Computed values

According to HSE06 on r2SCAN geometries, 3C-SiC (F-43m) with Mg on 6.25% of the Si sites (3.0×10²¹ cm⁻³) (periodic array of neutral dopants, at the undoped r2SCAN lattice, no spin-orbit coupling) (remark: not checked against measurements; its carriers are neither clearly free nor bound; the valence band edge is ill-defined) has a computed mean energy of the second-lowest minority-spin impurity band in the gap above the valence band edge of 0.87 eV, a computed E_min − E_VBM of the second-lowest minority-spin in-gap impurity band of 0.71 eV, a computed top of the second-lowest minority-spin impurity band in the gap above the valence band edge of 1.10 eV, an occupation of the second-lowest minority-spin in-gap impurity band of 3 %, a Mg character of the second-lowest minority-spin in-gap impurity band of 6 % and a weight of the second-lowest minority-spin in-gap impurity band on the atoms neighboring Mg of 48 %.
According to HSE06 on r2SCAN geometries, germanium-doped cubic BN (space group F-43m), 3.12% N-site substitution, 2.7×10²¹ cm⁻³ (periodic array of neutral dopants, at the undoped r2SCAN lattice, site symmetry 3m, no spin-orbit coupling) (remark: not checked against measurements; another form is close in energy, and other methods may prefer it) has a computed mean energy of the second-lowest minority-spin impurity band in the gap above the valence band edge of 3.75 eV, a computed E_min − E_VBM of the second-lowest minority-spin in-gap impurity band of 3.59 eV, a computed top of the second-lowest minority-spin impurity band in the gap above the valence band edge of 4.04 eV, an occupation of the second-lowest minority-spin in-gap impurity band of 0.0 %, a Ge character of the second-lowest minority-spin in-gap impurity band of 36 % and a weight of the second-lowest minority-spin in-gap impurity band on the atoms neighboring Ge of 30 %.
According to HSE06 on r2SCAN geometries, 4H-SiC (P63mc) with O on 2.78% of the Si sites (1.3×10²¹ cm⁻³) (periodic array of neutral dopants, site beside 4 C (hexagonal), at the undoped r2SCAN lattice, site symmetry m, no spin-orbit coupling) (remark: not checked against measurements; another form is close in energy, and other methods may prefer it) has a computed mean energy of the second-lowest minority-spin impurity band in the gap above the valence band edge of 3.06 eV, a computed E_min − E_VBM of the second-lowest minority-spin in-gap impurity band of 2.78 eV, a computed top of the second-lowest minority-spin impurity band in the gap above the valence band edge of 3.40 eV, an occupation of the second-lowest minority-spin in-gap impurity band of 0.0 %, an O character of the second-lowest minority-spin in-gap impurity band of 8 % and a weight of the second-lowest minority-spin in-gap impurity band on the atoms neighboring O of 38 %.
According to TASK on r2SCAN+rVV10 geometries, HfS₂ (P-3m1) with 1.04% of the S sites occupied by As (3.1×10²⁰ cm⁻³) (bulk layered crystal, periodic array of neutral dopants, at the undoped r2SCAN+rVV10 lattice, no spin-orbit coupling) (remark: not checked against measurements) has a computed mean energy of the second-lowest minority-spin impurity band in the gap above the valence band edge of 0.86 eV, a computed E_min − E_VBM of the second-lowest minority-spin in-gap impurity band of 0.84 eV, a computed top of the second-lowest minority-spin impurity band in the gap above the valence band edge of 0.87 eV, an occupation of the second-lowest minority-spin in-gap impurity band of 0.0 %, an As character of the second-lowest minority-spin in-gap impurity band of 37 % and a weight of the second-lowest minority-spin in-gap impurity band on the atoms neighboring As of 23 %.
At the HSE06 on r2SCAN geometries level, silicon-doped cubic BN (space group F-43m), 6.25% N-site substitution, 5.3×10²¹ cm⁻³ (periodic array of neutral dopants, at the undoped r2SCAN lattice, site symmetry -43m, no spin-orbit coupling) (remark: not checked against measurements; another form is close in energy, and other methods may prefer it; its carriers are neither clearly free nor bound; the valence band edge is ill-defined) shows a computed mean energy of the second-lowest minority-spin impurity band in the gap above the valence band edge of 2.32 eV, a computed E_min − E_VBM of the second-lowest minority-spin in-gap impurity band of 1.94 eV, a computed top of the second-lowest minority-spin impurity band in the gap above the valence band edge of 2.67 eV, an occupation of the second-lowest minority-spin in-gap impurity band of 22 %, a Si character of the second-lowest minority-spin in-gap impurity band of 26 % and a weight of the second-lowest minority-spin in-gap impurity band on the atoms neighboring Si of 31 %.